| Crystal | Theory | Remark | Result |
|---|---|---|---|
| glassy Si33.9O62.8N3.3 | r2SCAN+rVV10 | a learned potential made the glass; the cells have voids; this method failed its lab check; its conductivities tend to be low | Allen-Feldman thermal conductivity at 100 K 0.456 W m⁻¹ K⁻¹; Allen-Feldman thermal conductivity at 150 K 0.647 W m⁻¹ K⁻¹; Allen-Feldman thermal conductivity at 200 K 0.783 W m⁻¹ K⁻¹; Allen-Feldman thermal conductivity at 250 K 0.882 W m⁻¹ K⁻¹; Allen-Feldman thermal conductivity at 400 K 1.06 W m⁻¹ K⁻¹; Allen-Feldman thermal conductivity at 500 K 1.12 W m⁻¹ K⁻¹ |
| glassy S-Se-Ge (33 at.% Se and 31 at.% Ge, balance S) | r2SCAN+rVV10 | a learned potential made the glass; this method failed its lab check; its conductivities tend to be low | Allen-Feldman thermal conductivity at 600 K 0.166 W m⁻¹ K⁻¹ |
| glassy Si-Ba-O (cation ratio Si:Ba = 72:28) | r2SCAN+rVV10 | a learned potential made the glass; this method failed its lab check; its conductivities tend to be low | Allen-Feldman thermal conductivity at 600 K 0.741 W m⁻¹ K⁻¹ |
| glassy Te-Sb-Se (16 at.% Sb and 15 at.% Se, balance Te) | r2SCAN+rVV10 | a learned potential made the glass; this method failed its lab check; its conductivities tend to be low | Allen-Feldman thermal conductivity at 100 K 0.140 W m⁻¹ K⁻¹; Allen-Feldman thermal conductivity at 150 K 0.145 W m⁻¹ K⁻¹; Allen-Feldman thermal conductivity at 200 K 0.147 W m⁻¹ K⁻¹; Allen-Feldman thermal conductivity at 250 K 0.148 W m⁻¹ K⁻¹; Allen-Feldman thermal conductivity at 400 K 0.149 W m⁻¹ K⁻¹; Allen-Feldman thermal conductivity at 500 K 0.149 W m⁻¹ K⁻¹ |
| glassy C:H (47 at.% H, 1.947 g/cc) | r2SCAN+rVV10 | a learned potential made the glass; the glass is under strong stress; this method failed its lab check; its conductivities tend to be low | Allen-Feldman thermal conductivity at 100 K 0.379 W m⁻¹ K⁻¹; Allen-Feldman thermal conductivity at 150 K 0.603 W m⁻¹ K⁻¹; Allen-Feldman thermal conductivity at 200 K 0.793 W m⁻¹ K⁻¹; Allen-Feldman thermal conductivity at 250 K 0.952 W m⁻¹ K⁻¹; Allen-Feldman thermal conductivity at 400 K 1.29 W m⁻¹ K⁻¹; Allen-Feldman thermal conductivity at 500 K 1.43 W m⁻¹ K⁻¹ |
| amorphous Hf52Nb23Al14La11 oxide | r2SCAN+rVV10 | a learned potential made the glass; this method failed its lab check; its conductivities tend to be low | Allen-Feldman thermal conductivity at 600 K 0.940 W m⁻¹ K⁻¹ |
| amorphous Sn51Ga39Zn10 oxide | r2SCAN+rVV10 | a learned potential made the glass; this method failed its lab check; its conductivities tend to be low | Allen-Feldman thermal conductivity at 100 K 0.441 W m⁻¹ K⁻¹; Allen-Feldman thermal conductivity at 150 K 0.593 W m⁻¹ K⁻¹; Allen-Feldman thermal conductivity at 200 K 0.698 W m⁻¹ K⁻¹; Allen-Feldman thermal conductivity at 250 K 0.772 W m⁻¹ K⁻¹; Allen-Feldman thermal conductivity at 400 K 0.888 W m⁻¹ K⁻¹; Allen-Feldman thermal conductivity at 500 K 0.923 W m⁻¹ K⁻¹ |
| amorphous Ti33Bi31Ta24La12 oxide | r2SCAN+rVV10 | a learned potential made the glass; this method failed its lab check; its conductivities tend to be low | Allen-Feldman thermal conductivity at 600 K 0.828 W m⁻¹ K⁻¹ |
| amorphous Hf57Si35Mg8 oxide | r2SCAN+rVV10 | a learned potential made the glass; this method failed its lab check; its conductivities tend to be low | Allen-Feldman thermal conductivity at 600 K 0.780 W m⁻¹ K⁻¹ |
| glassy In-Si-O (cation ratio In:Si = 82:18) | r2SCAN+rVV10 | a learned potential made the glass; this method failed its lab check; its conductivities tend to be low | Allen-Feldman thermal conductivity at 600 K 0.754 W m⁻¹ K⁻¹ |
| melt-quenched amorphous AlSiSrHfON (15.5 at.% Al, 11.4 at.% Si, 8.2 at.% Sr, 5.7 at.% Hf, 46.2 at.% O and 13 at.% N) | r2SCAN+rVV10 | a learned potential made the glass; this method failed its lab check; its conductivities tend to be low | Allen-Feldman thermal conductivity at 600 K 0.889 W m⁻¹ K⁻¹ |
| glassy Se-As-In-S (21 at.% As, 17 at.% In and 6 at.% S, balance Se) | r2SCAN+rVV10 | a learned potential made the glass; this method failed its lab check; its conductivities tend to be low | Allen-Feldman thermal conductivity at 600 K 0.168 W m⁻¹ K⁻¹ |
| glassy Si22Al19.5O29.3N29.3 | r2SCAN+rVV10 | a learned potential made the glass; this method failed its lab check; its conductivities tend to be low | Allen-Feldman thermal conductivity at 100 K 0.501 W m⁻¹ K⁻¹; Allen-Feldman thermal conductivity at 150 K 0.789 W m⁻¹ K⁻¹; Allen-Feldman thermal conductivity at 200 K 1.01 W m⁻¹ K⁻¹; Allen-Feldman thermal conductivity at 250 K 1.17 W m⁻¹ K⁻¹; Allen-Feldman thermal conductivity at 400 K 1.45 W m⁻¹ K⁻¹; Allen-Feldman thermal conductivity at 500 K 1.55 W m⁻¹ K⁻¹ |
| glassy Hf-Sc-Zr-O (cation ratio Hf:Sc:Zr = 54:25:21) | r2SCAN+rVV10 | a learned potential made the glass; this method failed its lab check; its conductivities tend to be low | Allen-Feldman thermal conductivity at 600 K 1.07 W m⁻¹ K⁻¹ |
| glassy Sn-Zn-W-O (cation ratio Sn:Zn:W = 48:34:18) | r2SCAN+rVV10 | a learned potential made the glass; this method failed its lab check; its conductivities tend to be low | Allen-Feldman thermal conductivity at 600 K 0.791 W m⁻¹ K⁻¹ |
| glassy Si-Al-Mg-O (cation ratio Si:Al:Mg = 84:10:6) | r2SCAN+rVV10 | a learned potential made the glass; this method failed its lab check; its conductivities tend to be low | Allen-Feldman thermal conductivity at 100 K 0.473 W m⁻¹ K⁻¹; Allen-Feldman thermal conductivity at 150 K 0.660 W m⁻¹ K⁻¹; Allen-Feldman thermal conductivity at 200 K 0.789 W m⁻¹ K⁻¹; Allen-Feldman thermal conductivity at 250 K 0.883 W m⁻¹ K⁻¹; Allen-Feldman thermal conductivity at 400 K 1.05 W m⁻¹ K⁻¹; Allen-Feldman thermal conductivity at 500 K 1.11 W m⁻¹ K⁻¹ |
| glassy S-As-Ge-Te (29 at.% As, 15 at.% Ge and 10 at.% Te, balance S) | r2SCAN+rVV10 | a learned potential made the glass; this method failed its lab check; its conductivities tend to be low | Allen-Feldman thermal conductivity at 100 K 0.140 W m⁻¹ K⁻¹; Allen-Feldman thermal conductivity at 150 K 0.153 W m⁻¹ K⁻¹; Allen-Feldman thermal conductivity at 200 K 0.160 W m⁻¹ K⁻¹; Allen-Feldman thermal conductivity at 250 K 0.163 W m⁻¹ K⁻¹; Allen-Feldman thermal conductivity at 400 K 0.168 W m⁻¹ K⁻¹; Allen-Feldman thermal conductivity at 500 K 0.169 W m⁻¹ K⁻¹ |
| glassy Al24Si16O43.8N16.2 | r2SCAN+rVV10 | a learned potential made the glass; this method failed its lab check; its conductivities tend to be low | Allen-Feldman thermal conductivity at 600 K 1.58 W m⁻¹ K⁻¹ |
| an amorphous solid of 37.5% Li, 12.5% P, 50.0% S by atoms | r2SCAN+rVV10 | a learned potential made the glass; this method failed its lab check; its conductivities tend to be low | Allen-Feldman thermal conductivity at 100 K 0.285 W m⁻¹ K⁻¹; Allen-Feldman thermal conductivity at 150 K 0.347 W m⁻¹ K⁻¹; Allen-Feldman thermal conductivity at 200 K 0.382 W m⁻¹ K⁻¹; Allen-Feldman thermal conductivity at 250 K 0.402 W m⁻¹ K⁻¹; Allen-Feldman thermal conductivity at 400 K 0.428 W m⁻¹ K⁻¹; Allen-Feldman thermal conductivity at 500 K 0.435 W m⁻¹ K⁻¹ |
| amorphous Hf93Zr7 oxide | r2SCAN+rVV10 | a learned potential made the glass; this method failed its lab check; its conductivities tend to be low | Allen-Feldman thermal conductivity at 100 K 0.421 W m⁻¹ K⁻¹; Allen-Feldman thermal conductivity at 150 K 0.586 W m⁻¹ K⁻¹; Allen-Feldman thermal conductivity at 200 K 0.713 W m⁻¹ K⁻¹; Allen-Feldman thermal conductivity at 250 K 0.807 W m⁻¹ K⁻¹; Allen-Feldman thermal conductivity at 400 K 0.960 W m⁻¹ K⁻¹; Allen-Feldman thermal conductivity at 500 K 1.01 W m⁻¹ K⁻¹ |
| glassy Si32.5Al3.6O51.1N12.8 | r2SCAN+rVV10 | a learned potential made the glass; this method failed its lab check; its conductivities tend to be low | Allen-Feldman thermal conductivity at 100 K 0.446 W m⁻¹ K⁻¹; Allen-Feldman thermal conductivity at 150 K 0.661 W m⁻¹ K⁻¹; Allen-Feldman thermal conductivity at 200 K 0.817 W m⁻¹ K⁻¹; Allen-Feldman thermal conductivity at 250 K 0.932 W m⁻¹ K⁻¹; Allen-Feldman thermal conductivity at 400 K 1.14 W m⁻¹ K⁻¹; Allen-Feldman thermal conductivity at 500 K 1.21 W m⁻¹ K⁻¹ |
| glassy In-Si-Sn-W-O (cation ratio In:Si:Sn:W = 76:13:6:5) | r2SCAN+rVV10 | a learned potential made the glass; this method failed its lab check; its conductivities tend to be low | Allen-Feldman thermal conductivity at 100 K 0.406 W m⁻¹ K⁻¹; Allen-Feldman thermal conductivity at 150 K 0.523 W m⁻¹ K⁻¹; Allen-Feldman thermal conductivity at 200 K 0.602 W m⁻¹ K⁻¹; Allen-Feldman thermal conductivity at 250 K 0.656 W m⁻¹ K⁻¹; Allen-Feldman thermal conductivity at 400 K 0.740 W m⁻¹ K⁻¹; Allen-Feldman thermal conductivity at 500 K 0.765 W m⁻¹ K⁻¹ |
| glassy Se-Ge-S (24 at.% Ge and 16 at.% S, balance Se) | r2SCAN+rVV10 | a learned potential made the glass; this method failed its lab check; its conductivities tend to be low | Allen-Feldman thermal conductivity at 600 K 0.134 W m⁻¹ K⁻¹ |
| glassy SiN1.151 (2.68 g/cc) | r2SCAN+rVV10 | a learned potential made the glass; this method failed its lab check; its conductivities tend to be low | Allen-Feldman thermal conductivity at 600 K 1.52 W m⁻¹ K⁻¹ |
| amorphous Ge20Ag19Te61 | r2SCAN+rVV10 | a learned potential made the glass; this method failed its lab check; its conductivities tend to be low | Allen-Feldman thermal conductivity at 600 K 0.163 W m⁻¹ K⁻¹ |
| glassy Si-Zr-P-O (cation ratio Si:Zr:P = 72:23:5) | r2SCAN+rVV10 | a learned potential made the glass; this method failed its lab check; its conductivities tend to be low | Allen-Feldman thermal conductivity at 100 K 0.412 W m⁻¹ K⁻¹; Allen-Feldman thermal conductivity at 150 K 0.550 W m⁻¹ K⁻¹; Allen-Feldman thermal conductivity at 200 K 0.643 W m⁻¹ K⁻¹; Allen-Feldman thermal conductivity at 250 K 0.709 W m⁻¹ K⁻¹; Allen-Feldman thermal conductivity at 400 K 0.829 W m⁻¹ K⁻¹; Allen-Feldman thermal conductivity at 500 K 0.873 W m⁻¹ K⁻¹ |
| glassy Si-Al-Ti-O (cation ratio Si:Al:Ti = 64:20:16) | r2SCAN+rVV10 | a learned potential made the glass; this method failed its lab check; its conductivities tend to be low | Allen-Feldman thermal conductivity at 600 K 1.13 W m⁻¹ K⁻¹ |
| amorphous B80C20 at 1.972 g/cm³ | r2SCAN+rVV10 | a learned potential made the glass; this method failed its lab check; its conductivities tend to be low | Allen-Feldman thermal conductivity at 600 K 1.79 W m⁻¹ K⁻¹ |
| amorphous La52Hf48 oxide | r2SCAN+rVV10 | a learned potential made the glass; this method failed its lab check; its conductivities tend to be low | Allen-Feldman thermal conductivity at 600 K 0.829 W m⁻¹ K⁻¹ |
| glassy Te-As-Ge (22 at.% As and 15 at.% Ge, balance Te) | r2SCAN+rVV10 | a learned potential made the glass; this method failed its lab check; its conductivities tend to be low | Allen-Feldman thermal conductivity at 100 K 0.122 W m⁻¹ K⁻¹; Allen-Feldman thermal conductivity at 150 K 0.126 W m⁻¹ K⁻¹; Allen-Feldman thermal conductivity at 200 K 0.128 W m⁻¹ K⁻¹; Allen-Feldman thermal conductivity at 250 K 0.128 W m⁻¹ K⁻¹; Allen-Feldman thermal conductivity at 400 K 0.129 W m⁻¹ K⁻¹; Allen-Feldman thermal conductivity at 500 K 0.130 W m⁻¹ K⁻¹ |
| amorphous Ge13Sn13Si11Te63 | r2SCAN+rVV10 | a learned potential made the glass; this method failed its lab check; its conductivities tend to be low | Allen-Feldman thermal conductivity at 600 K 0.134 W m⁻¹ K⁻¹ |
| glassy Te-Ag-Se (25 at.% Ag and 9 at.% Se, balance Te) | r2SCAN+rVV10 | a learned potential made the glass; this method failed its lab check; its conductivities tend to be low | Allen-Feldman thermal conductivity at 100 K 0.174 W m⁻¹ K⁻¹; Allen-Feldman thermal conductivity at 150 K 0.181 W m⁻¹ K⁻¹; Allen-Feldman thermal conductivity at 200 K 0.184 W m⁻¹ K⁻¹; Allen-Feldman thermal conductivity at 250 K 0.185 W m⁻¹ K⁻¹; Allen-Feldman thermal conductivity at 400 K 0.187 W m⁻¹ K⁻¹; Allen-Feldman thermal conductivity at 500 K 0.187 W m⁻¹ K⁻¹ |